Measurements on HfC (Fm-3m) find a formation enthalpy of -208 kJ/mol (NaCl-type). When rock-salt HfC is calculated with revPBE+D3, the E_form is -1.01 eV atom⁻¹.

We ran vdW-DF2 on Cs2Sb (space group Pnma) and found that its E_form is -0.52 eV atom⁻¹.

Measurements on HfB2 (P6/mmm) find a formation enthalpy of -80 kcal/mol (298 K). We ran MS2 on AlB2-type HfB2 and found that its E_form is -1.01 eV atom⁻¹.

When tetradymite-type Sb2Te2Se (space group R-3m) is calculated with LDA, the E_form is -0.18 eV atom⁻¹.